{"compound": "wurtzite GaN", "space_group": "P6₃mc", "system": "Mo-for-Ga substitution, net spin 1 μB at charge +2 and 2 μB at charge +1", "method": "HSE06 + one-dimensional multiphonon theory", "remark": "from an extrapolated curve; other routes probably dominate; such values missed their lab check badly, and real capture can be far faster", "hole capture cross section by direct multiphonon emission at 300 K for the defect in charge state +1 [cm²]": 3.5e-22, "hole capture cross section by direct multiphonon emission at 150 K for the defect in charge state +1 [cm²]": 5.1e-23, "hole capture cross section by direct multiphonon emission at 450 K for the defect in charge state +1 [cm²]": 1.1e-21, "hole capture coefficient C_p at 300 K by direct multiphonon capture, initial charge state +1 [cm³/s]": 3.5e-15, "activation energy of the hole capture cross section near 300 K for charge state +1 [eV]": 0.07}
{"compound": "wurtzite AlN", "system": "Si-for-N substitution, net spin 2 μB at charge +3 and 3 μB at charge +2", "method": "r2SCAN + one-dimensional multiphonon theory with HSE06 coupling", "remark": "one charge is never the lowest (negative U); the spin is unsure; a lower electronic state was found; one vibration describes it poorly; the repulsion is overstated; such values missed their lab check badly, and real capture can be far faster", "hole capture cross section by direct multiphonon emission at 300 K for the defect in charge state +2 [cm²]": 3.1e-22}
{"compound": "monoclinic HfO2", "space_group": "P21/c", "system": "Ni on Hf's site, net spin 1 μB at charge +1 and 2 μB at charge 0", "method": "HISS + one-dimensional multiphonon theory with HSE06 coupling", "remark": "the same atoms are lower as another defect; the spin is unsure; the host also self-traps holes; such values missed their lab check badly, and real capture can be far faster", "hole capture cross section by direct multiphonon emission at 300 K for the defect in charge state 0 [cm²]": 3.6e-16}
{"compound": "beta-Si₃N₄", "system": "Sb-for-Si substitution, net spin 0 μB at charge -1 and 1 μB at charge -2", "method": "HISS + one-dimensional multiphonon theory with HSE06 coupling", "remark": "it has rearranged away from the named sites; such values missed their lab check badly, and real capture can be far faster", "direct NMP electron capture cross section, 300 K, charge state -1 [cm²]": 9.7e-21}
{"compound": "4H-SiC", "space_group": "P63mc", "system": "Ir on Si's site, on the hexagonal site of Si, net spin 1 μB at charge 0 and 2 μB at charge -1", "method": "HSE06 + one-dimensional multiphonon theory", "remark": "from an extrapolated curve; such values missed their lab check badly, and real capture can be far faster", "direct NMP electron capture cross section, 300 K, charge state 0 [cm²]": 9.3e-17, "direct NMP electron capture cross section, 150 K, charge state 0 [cm²]": 9.8e-17, "direct NMP electron capture cross section, 450 K, charge state 0 [cm²]": 1.2e-16, "electron capture coefficient C_n at 300 K by direct multiphonon capture, initial charge state 0 [cm³/s]": 1.8e-09, "activation energy of the electron capture cross-section near 300 K, charge state 0 [eV]": 0.01}
{"compound": "monoclinic ZrO2", "space_group": "P21/c", "system": "Mo on Zr's site, net spin 0 μB at charge +2 and 1 μB at charge +1", "method": "HSE06 + one-dimensional multiphonon theory", "remark": "other routes probably dominate; such values missed their lab check badly, and real capture can be far faster", "direct NMP electron capture cross section, 300 K, charge state +2 [cm²]": 1.2e-23, "direct NMP electron capture cross section, 150 K, charge state +2 [cm²]": 2.3e-24, "direct NMP electron capture cross section, 450 K, charge state +2 [cm²]": 1.3e-22, "electron capture coefficient C_n at 300 K by direct multiphonon capture, initial charge state +2 [cm³/s]": 7.9e-17, "activation energy of the electron capture cross-section near 300 K, charge state +2 [eV]": 0.12}
{"compound": "diamond cubic Si", "system": "Te-vacancy complex, net spin 1 μB at charge +1 and 2 μB at charge 0", "method": "DD-r2SCAN + one-dimensional multiphonon theory with HSE06 coupling", "remark": "the spin is unsure; the carrier changes its orbital on the way; from an extrapolated curve; such values missed their lab check badly, and real capture can be far faster", "hole capture cross section by direct multiphonon emission at 300 K for the defect in charge state 0 [cm²]": 9.7e-16}
{"compound": "zinc-blende Si₀.₅Ge₀.₅", "space_group": "F-43m", "system": "B interstitial, an ordered alloy, net spin 1 μB at charge 0 and 0 μB at charge -1, in a metastable form at charge -1", "method": "DD-r2SCAN + one-dimensional multiphonon theory with HSE06 coupling", "remark": "one charge is never the lowest (negative U); a lower electronic state was found; such values missed their lab check badly, and real capture can be far faster", "direct NMP electron capture cross section, 300 K, charge state 0 [cm²]": 1.8e-14}